Calculated properties

HSEsol predicts that Bi2HfO6Pb (No. 146) has a calculated energy band gap of 3.16 eV.
PBEsol gives MgO6V2 (No. 12) (+1.6% biaxial strain in (001), no Poisson relaxation) (remark: doubtful: this method may have relaxed the cell to another structure than the given one) a calculated energy band gap of 2.50 eV.
B3LYP predicts that GeLi2MgSSe3 (No. 1) has a calculated energy band gap of 3.41 eV.
PBEsol gives AuLiO2 (No. 12) a calculated energy band gap of 1.21 eV.
HSE06 gives ordered Hg0.2Mg0.8S0.2Te0.8 (No. 160) a calculated energy band gap of 1.40 eV.
r2SCAN predicts that Cu5Sr (No. 216) has a calculated energy band gap of 0.00 eV.
SCAN gives LiRhS2 (No. 164) a calculated energy band gap of 1.24 eV.
HISS predicts that ordered GaP0.75Sb0.25 (No. 121) has a calculated energy band gap of 1.92 eV.
PBEsol gives GdYIr3Ga (R3m) (at 8 GPa) a calculated energy band gap of 0.00 eV.
Measurements on unstrained AlN (2H, P63mc) find a band gap of 6.2 eV (direct). r2SCAN+D3(BJ) gives wurtzite AlN (P63mc) (+3.38% shear strain between [0001] and [11-20]) a calculated energy band gap of 4.91 eV.
Measurements on MoSe2 (P63/mmc) find a band gap of 1.1 eV (indirect). HSE06 predicts that MoSe2 (No. 136) has a calculated energy band gap of 0.00 eV.
HSE06 gives LaAgF4 (P4/mmm) a calculated energy band gap of 4.83 eV.
HSE06 predicts that Al4N3P (No. 156) (P = 6 GPa) has a calculated energy band gap of 0.00 eV.
PBEsol predicts that CoH6Lu (No. 166) (biaxially strained by +1.5% in the (0001) plane) has a calculated energy band gap of 1.06 eV.
LDA predicts that MgO6TeZr (No. 149) (+3% biaxial strain in (11-20), no Poisson relaxation) has a calculated energy band gap of 2.24 eV.
r2SCAN predicts that Ni3Al2Sn (P-3m1) has a calculated energy band gap of 0.00 eV.
HSE06 predicts that HfLa2MgO6 (No. 148) has a calculated energy band gap of 6.27 eV.
AM05 gives CaIrSn (No. 129) a calculated energy band gap of 0.00 eV.
TASK gives ordered Sc0.4In0.2Al0.4N (No. 166) (-3.6% biaxial strain in (0001), no Poisson relaxation) a calculated energy band gap of 1.38 eV.
HSE06 predicts that ScInSnAl (P-1) has a calculated energy band gap of 0.00 eV.
HSE12 predicts that AsPdSb (No. 31) has a calculated energy band gap of 0.00 eV.
HSE06 predicts that AgIn (No. 2) has a calculated energy band gap of 0.00 eV.
HSE06 gives BaGaSiF (P4/nmm) a calculated energy band gap of 0.00 eV.
r2SCAN+SOC gives C2Ga2Mo3Zr (No. 156) a calculated energy band gap of 0.00 eV.